ZrSnSe2S2 in P-4, +2.4% biaxial strain in the (110) plane, other dimensions held by HSE06@PBE → calculated minimum vertical band gap 2.040 eV